Task: estimate the r2SCAN disordered spins result for Cu2Ni2MnF10 (P21/c) (transition: Néel).
Answer: T_N^MFA (disordered-spin method) 210 K

Q: What does r2SCAN disordered spins give for Co2RhCl6 (Pnnm) (transition: Néel)?
A: The T_N^MFA (disordered-spin method) is 161 K.